Calculated properties

compound; symmetry; system; theory; remark; result
otherwise clean Si0.5Ge0.5(001)-2×1 with its in-plane lattice constant fixed to that of Si (strain −2.0%); -; "reaction SiH2Cl* → SiH2* + Cl* (decomposition of an adsorbed fragment; the group's Cl moves to a surface Si atom that is three or more bonds from its site, and its Si atom bonds to a surface Ge atom that is two bonds from its site) at the two atoms of one dimer (Si-SiH2Cl and Si-Cl), lateral cell area of 2.36 nm²"; HSE06-D3(BJ)//r2SCAN+rVV10; "r2SCAN+rVV10 missed its lab check on barriers; a state with two lone dangling bonds may have a lower, spin-polarized form; one random arrangement of the alloy; the reference surface relaxed to a lower form"; "activation barrier 0.89 eV; reverse activation barrier E_a(rev) 0.98 eV"
solid Co(tBu-amd)2; -; molecular crystal, space group Aea2, 2 formula units per primitive cell; rev-vdW-DF2; "this method missed its lab check on differences between like compounds; melting and decomposition are ignored; this method overstates metal-organics' vapor pressures, on average over tenfold; a very soft mode may overstate the entropy and pressure; this functional's sublimation energies depend on the pseudopotentials"; "log10 of the vapor pressure in Pa at 25 °C -1.4; log10 of the vapor pressure in Pa at 75 °C 1.7; log10 of the vapor pressure in Pa at 125 °C 3.9; sublimation point at 1 Torr 357 K"
IrAl; Pm-3m; isolated 1.06 nm thick (110) slab, slab of 5 atomic layers, ordered Cl adlayer (7.9 atoms/nm²) on the top surface; PBEsol + non-self-consistent spin-orbit coupling on rescaled r2SCAN geometries; -; electronic density of states D(E_F) per atom of the conducting material 0.305 states/(eV atom)
bare Si(001)-2×1; -; gain peak (mostly the Ge-H stretch of GeH bonded to Ge and two Si) in the infrared difference spectrum (after less before, reacting groups only, field normal to the surface, 20 cm-1 line width) of the step PH3(g) → PH2* + H* (at the two atoms of one dimer (bare Ge and bare Ge)), A_cell = 2.4 nm²; r2SCAN+rVV10; "not checked against measurements; this method's intensities are noisy on Si and Ge, and weak ones by twofold or more; the product may have lower forms"; IR band strength gained per cell, quoted for a single line with the same peak height 19 km/mol
pristine Pt(111); -; "reaction C2H5O* → C2H4O + H* at a full inhibitor layer of ethanol (bound by EtOH → C2H5O* + ½ H2; 4.2 per nm²), slab cell with a surface area of 1.67 nm²"; rev-vdW-DF2//r2SCAN+rVV10; "r2SCAN+rVV10 missed its lab check on layers' densities and losses; other bonds change too"; "activation energy 0.89 eV; energy change of reaction, with the products still adsorbed 0.78 eV; overall reaction energy to the desorbed, non-interacting products 1.46 eV; desorption energy E_des of the gas-phase product 0.68 eV"
isolated HfO2(110) slab of 5 cation layers cleaved from the bulk polar orthorhombic Pmn21 phase; -; indices in the a, b, c = 3.4, 5.1, 3.8 Å setting, adsorbate-free; r2SCAN+rVV10; not checked against measurements; "ECN of cation layer 1 from each surface, averaged over the two sides 5.65; ECN of cation layer 2 from each surface, averaged over the two sides 6.7; ECN of cation layer 3 from each surface, averaged over the two sides 6.7"
gadolinium-doped AlN, hexagonal BN-like polymorph with planarity enforced, 16.7% cation-site doping; -; pinned to the wurtzite polymorph's (0001) surface mesh, biaxial in-plane strain of +2%, cation disorder from a single Al40Gd8N48 SQS; r2SCAN+rVV10; -; "volume per cation 21.65 Å³; c/a axial ratio 1.402; average biaxial film stress σ_f (compressive negative) -13.8 GPa"
gas-phase dissociative ionization e⁻ + InEtCl → InCl + C2H5⁺ + 2 e⁻; -; -; CCSD(T)//ωB97X-D3(BJ); not checked against measurements; 0 K thermochemical threshold energy 8.50 eV
hydroxylated hexagonal La2O3(0001) at a coverage of 10.0 OH per nm²; -; band of the O-H stretch of OH bonded to three La (8 modes per cell), A_cell = 1.2 nm²; r2SCAN+rVV10; one of several forms of this termination; "average bond length for the stretching mode 0.962 Å; bond-parallel Cartesian force constant k_∥ between the two bonded atoms 49.8 eV/Å²"
wurtzite AlN co-doped with Sr (12.5% of cation sites) and Sn (12.5% of cation sites); -; zero pressure, one Al36Sr6Sn6N48 SQS; r2SCAN+rVV10; -; "static k value perpendicular to the c-axis at fixed strain 9.62; ε_∥(0) for E ∥ c at fixed strain 10.69"
gas-phase dissociative ionization e⁻ + C6H5Cl → C6H4Cl (SMILES Clc1[c]cccc1) + H⁺ + 2 e⁻; -; parent molecule: chlorobenzene; ωB97M-V//ωB97X-D3(BJ); -; 0 K thermochemical threshold energy 18.36 eV
the gas-phase dissociation GaCl(OH)2⁻ → Ga(OH)2 + Cl⁻; -; -; ωB97M-V//ωB97X-D3(BJ); not checked against measurements; reaction energy for dissociation at 0 K 1.74 eV
pristine Ru(0001); -; "tetrakis(dimethylamido)hafnium adsorbed on a full inhibitor layer of butanal (bound by butanal → C4H7O* + ½ H2; 3.8 per nm²), less one molecule per cell,, slab cell with a surface area of 1.57 nm²"; transition-state theory on r2SCAN+rVV10; "not checked against measurements; with estimated vibrations"; "Arrhenius E_des for intact molecular desorption at 250 °C 1.24 eV; log10 of the attempt frequency for molecular desorption in s⁻¹ at 250 °C 23.6; log10[k_des,mol (s⁻¹)] at 150 °C 8.7; log10[k_des,mol (s⁻¹)] at 250 °C 11.6"
a-Al2O3 functionalized with OH at 7.2 groups/nm²; -; "surface O atom (bonded to 3 Al; 3.3 Å below the adsorbate-free surface's top heavy atom) beside intact adsorbed AlMe2(OiPr), coverage 0.90 × 10¹⁴ cm⁻²"; r2SCAN on r2SCAN+rVV10 geometries; "one small patch, and a learned potential made the glass; the surface is metastable, as it has a lower form; a bond of the surface opens"; "ground-state partial charge on O from Bader analysis -1.67 e; Bader charge on O in the core-hole state, including the charge of the hole -0.95 e"
hexafluoroacetylacetone (enol) adsorbed on amorphous InGaZnO4 with 6.9 OH per nm²; -; coverage 0.86 per nm², reacted: split into C5HO2F6 (on Ga) and H (on O), 1 O-H bond opened; HSE06-D3//r2SCAN+rVV10; "not checked against measurements; one small patch, and a learned potential made the glass; the surface is metastable, as it has a lower form; other products may be lower"; reactive adsorption energy from the gas (negative if exothermic) -1.68 eV
threefold-coordinated N with a dangling bond (bonded to three Ga) near SiO2/GaN interfaces on polar GaN faces; -; 0.9 Å into the GaN from interface 2, the N face, (000-1), of GaN against SiO2, total charge 0, reaction: N• + H2 → N-H + H; r2SCAN+rVV10; "one path at one site in one model; not checked against measurements"; reaction energy -0.38 eV
amorphous In-Ga-Zn-O (In:Ga:Zn = 1:3:6); -; "Ga atom (bonded to 4 O; 3.70 Å from the defect) at an O vacancy holding two H (charge 0; as two H on metals; the missing O was bonded to 1 Ga and 3 Zn; nearest metals Ga at 1.9 Å, Zn at 2.0 Å, Zn at 2.0 Å, Zn at 2.3 Å and Ga at 3.4 Å)"; LAK on r2SCAN geometries; "such values missed their lab check; a learned potential made the glass"; ⁷¹Ga QCC (C_Q) -15.2 MHz
O interstitial in amorphous In-Ga-Zn-O (In:Ga:Zn = 2:1:1); -; charge 0, as a peroxide ion, with O bonded to Zn at 2.06 Å, In at 2.18 Å, In at 2.40 Å, and O bonded to In at 2.16 Å, In at 2.19 Å, Zn at 2.28 Å; r²SCAN; a learned potential made the glass; "length of the O-O bond 1.473 Å; wavenumber of the highest harmonic normal mode of the defect in a frozen host 915 cm-1; average Bader charge of those O atoms -0.70 e"
α-Ta; -; Cu_Ta-V_Ta pair, at the lowest point of the migration energy curve; RPBE; the same calculation in PBEsol missed its lab check; "P_min, lowest principal value of the elastic dipole tensor P_ij (P > 0 for expansion) -16.3 eV; middle principal value of the elastic dipole tensor P_ij (positive = expands the crystal) -16.3 eV; maximum eigenvalue of the elastic dipole tensor P_ij (positive = expansive) -15.6 eV"
saturated GaN(10-10) with one Ga–OH bond per topmost Ga and one N–H bond per topmost N; -; band of the bend of OH bonded to Ga (6 modes per cell), A_cell = 1.0 nm²; rev-vdW-DF2; not checked against measurements; absolute IR intensity A per cell (E-field perpendicular to the surface) 150 km/mol
a-SiOₓ (x = 1.5, Si44O66 model); -; reaction Si-Si + NH3 → Si-NH2 + H-Si of one molecule with one Si-Si bond, at one 2.29 Å bond picked as typical, with the attacked Si bonded to 2 O and 2 Si, and the leaving Si to 1 O and 3 Si at angles of 101°, 104° and 110° to the bond, before the molecule comes; r2SCAN+rVV10; the glass is a bond-switching model; "attacked-Si Bader charge 1.43 e; q_Bader(leaving Si) 1.27 e"
elementary step cyclo[C(CH)CCHCHCH]* → cyclo[C(CH)CCCHCH]* + H* over Si-terminated IrSi(011) (lattice parameters b < a < c); -; -; harmonic transition-state theory on r2SCAN+rVV10//rev-vdW-DF2; the same calculation in rev-vdW-DF2 missed its lab check on barriers; "log10 of the rate constant of the forward reaction in s⁻¹ at 200 °C -0.2; log10 of the rate constant of the forward reaction in s⁻¹ at 300 °C 2.1; log10 of the rate constant of the forward reaction in s⁻¹ at 400 °C 3.7; log10(k_rev/s⁻¹) at 300 °C, per site at unit coverages 2.0"
gas-phase reaction Ir(EtCp)(chd) + H2 → IrH(chd) + EtCpH; -; chd: 1,3-cyclohexadiene; transition-state theory on PBE0-D3(BJ); "not checked against measurements; the saddle lies below the separated products; oxidative addition wasn't searched"; "log10 of the pseudo-first-order rate constant in s⁻¹ at 100 Pa of co-reactant and 200 °C -16.2; log10 of the pseudo-first-order rate constant in s⁻¹ at 100 Pa of co-reactant and 300 °C -11.5; log10 of the pseudo-first-order rate constant in s⁻¹ at 100 Pa of co-reactant and 400 °C -8.2"
dissociation of adsorbed CH2CH into adsorbed CH2C and H on Mo/Si-terminated tetragonal MoSi2(110); -; -; harmonic transition-state theory on rev-vdW-DF2; this method missed its lab check on barriers; "log10 of the rate constant of the forward reaction in s⁻¹ at 200 °C 8.8; log10 of the rate constant of the forward reaction in s⁻¹ at 300 °C 9.6; log10 of the rate constant of the forward reaction in s⁻¹ at 400 °C 10.1; log10(k_rev/s⁻¹) at 300 °C, per site at unit coverages 5.5"
stepped H-terminated 4H-SiC(000-1) surface with bilayer-high steps; -; "reaction SiH2Cl2(g) + H* → SiH2Cl* + HCl(g) (exchange with a surface group; the two bonds swap partners) at a surface Si atom at a step's edge, lateral cell area of 2.62 nm²"; r2SCAN+rVV10; -; "Bader charge on the reacting H atom in the transition state -0.12 e; Bader charge on the reacting Cl atom in the transition state -0.53 e"
the gas-phase dissociative electron attachment e⁻ + IrO2F2 → IrO2F + F⁻; -; -; B2GP-PLYP-D3(BJ)//ωB97X-D3(BJ); "not checked against measurements; spin-contaminated"; 0 K thermochemical threshold energy -1.71 eV
monoclinic ZrO2; -; F_i-H_i pair, charge -1, spin 1/2, about C1 symmetry, nucleus: H with 1 O at 0.97 Å and 1 Zr at 2.43 Å, part of the defect, 2.43 Å from the atom with the most spin; r2SCAN on HSE06 geometries; this charge is never the stable one; "A_iso(¹H) 10.3 MHz; electron–nuclear dipolar coupling A_dip of ¹H (A∥ = A_iso + 2A_dip) 1.99 MHz; atomic spin population (Voronoi partitioning) 0.012 electrons"
F interstitial in amorphous In-Ga-Zn-O (In:Ga:Zn = 1:1:4); -; fluoride site at q = -1, bond lengths F–Ga 2.00 Å, F–Zn 2.14 and 2.50 Å, Fermi level at the CBM, relative to ½F2; r²SCAN; "a learned potential made the glass; not checked against measurements; one site in one model"; formation energy at charge -1 -3.05 eV
ferroelectric LiTaO3; R3c; interstitial Mo; DD-RSH-CAM; "a lower state may be missing; a further charge may be stable; this method missed its lab check"; lower limit of the stable charge states 0.00 e
amorphous In-Zn oxide (In:Zn = 2:1); -; O atom (bonded to 2 In and 2 Zn at 1.94 to 2.14 Å), defect-free, quenched sample 1; r²SCAN; "such values missed their lab check; a learned potential made the glass; the sign means little, as η is near 1"; "¹⁷O NMR quadrupolar coupling parameter C_Q 2.33 MHz; quadrupolar asymmetry parameter η_Q 0.98"
HfO2/SiO2/Si(001); -; "Si atom (bonded to 4 O at 1.60 to 1.65 Å; 2.5 Å into the amorphous SiO2 from the Si/SiO2 interface at the channel's lower face) in a stack"; PBEsol ΔSCF on HSE06 geometries; "atoms' shifts narrowly missed their lab check; one small model of the interface; the frozen core made Si's shifts 12% too large in test molecules; includes this model's interface dipole"; "ΔBE(Si 2p) vs. the mean in the Si interior 2.90 eV; initial-state component of the Si 2p chemical shift from the mean peak position inside the silicon 1.03 eV; Si 2p binding-energy shift due to final-state effects (reference: average line inside the silicon) 1.87 eV"
β-Ga2O3; -; Mn_Ga, charge +1, spin 3/2, on the Ga site with 6 O at a mean 2.00 Å, about Cs symmetry, nucleus: O with 3 Ga at 1.89 to 2.13 Å and 1 Mn at 1.92 Å, 1.92 Å from the atom with the most spin; HSE06; the sign means little, as η is near 1; "¹⁷O quadrupole coupling constant 2.92 MHz; electric field gradient asymmetry parameter 0.98"